Simulation summary

formula, symmetry, case, method, result
A15 Nb₃Si, -, "substitutional Bi on the Si site (BiSi), doped with 12.5% bismuth", MS-B86bl, "near-Fermi-level density of states (DOS, window half-width ≈ 0.4 eV) 1.005 states/eV per atom"
trigonal Pt₂S₂SeTe, P3m1, -, rev-vdW-DF2, "near-Fermi-level density of states (DOS, window half-width ≈ 0.4 eV) 0.231 states/eV per atom"
shandite Co3Sn2Se2, R-3m, "neutral Co-on-Se antisite, 28-atom cell", DFT-LDA, "near-Fermi-level density of states (DOS, window half-width ≈ 0.4 eV) 0.968 states/eV per atom; spin polarization ratio near the Fermi energy -16.12 %; maximum site-projected spin moment 1.721 μ_B"
tetragonal BiAgLa₂, P4/mmm, "neutral Bi vacancy (VBi), 32-atom simulation cell", r2SCAN+SOC, "near-Fermi-level density of states (DOS, window half-width ≈ 0.4 eV) 0.946 states/eV per atom"
rhombohedral YbRbO₂, R-3m, "substitutional N on the O site (NO), on 1 of 14 sublattice sites", GGA-PBEsol, "near-Fermi-level density of states (DOS, window half-width ≈ 0.4 eV) 2.592 states/eV per atom"
monoclinic HfGe₂, C2/c, "substitutional Ta on the Hf site (TaHf), on 1 of 10 sublattice sites", optPBE-vdW, "near-Fermi-level density of states (DOS, window half-width ≈ 0.4 eV) 0.334 states/eV per atom"
tetragonal W₃B₂, P4/mbm, "neutral W vacancy (VW) (6-fold site), 30-atom simulation cell", r2SCAN+SOC, "near-Fermi-level density of states (DOS, window half-width ≈ 0.4 eV) 0.392 states/eV per atom"
tetragonal MoTaN, P4/nmm, "substitutional vanadium on the Ta site, on 1 of 8 sublattice sites", HISS, "near-Fermi-level density of states (DOS, window half-width ≈ 0.4 eV) 0.219 states/eV per atom"
orthorhombic In₂Ag₂Ca, Fmmm, "substitutional Mg on the In site (MgIn) (5-fold site), on 1 of 12 sublattice sites", SG4, "near-Fermi-level density of states (DOS, window half-width ≈ 0.4 eV) 0.450 states/eV per atom"
tetragonal NiCo₄Si₅, P4/m, -, GGA-PBEsol, "near-Fermi-level density of states (DOS, window half-width ≈ 0.4 eV) 0.571 states/eV per atom; spin polarization ratio near the Fermi energy -3.26 %; maximum site-projected spin moment 0.132 μ_B"
tetragonal Pt₉Zr₂Y, P4/mmm, "substitutional W on the Zr site (WZr), on 1 of 4 sublattice sites", HISS, "near-Fermi-level density of states (DOS, window half-width ≈ 0.4 eV) 0.144 states/eV per atom"
cubic SnAlNb₆, Pm-3, -, OFR2, "near-Fermi-level density of states (DOS, window half-width ≈ 0.4 eV) 1.166 states/eV per atom"
monoclinic RuZr₅, C2/m, -, WC, "near-Fermi-level density of states (DOS, window half-width ≈ 0.4 eV) 1.186 states/eV per atom"
rhombohedral MoNb₄S₁₀, R3m, "neutral Nb vacancy (VNb) (site 3 of 4), 45-atom simulation cell", r2SCAN-L, "near-Fermi-level density of states (DOS, window half-width ≈ 0.4 eV) 0.491 states/eV per atom"
cubic AlV₄S₈, F-43m, "substitutional Se on the S site (Se_S) (4-fold site), on 1 of 16 sublattice sites", r2SCAN+D3(BJ), "near-Fermi-level density of states (DOS, window half-width ≈ 0.4 eV) 0.249 states/eV per atom; spin polarization ratio near the Fermi energy -50.29 %; total spin magnetic moment of the cell 10 μ_B; maximum site-projected spin moment 1.312 μ_B"
triclinic NbTa₃Ru₄C₆, P1, -, r²SCAN, "near-Fermi-level density of states (DOS, window half-width ≈ 0.4 eV) 0.370 states/eV per atom; ΔH_mix relative to Ru₂Ta₂C₃ (C2/m) and Ru₂Nb₂C₃ (C2/m) -0.507 meV per atom"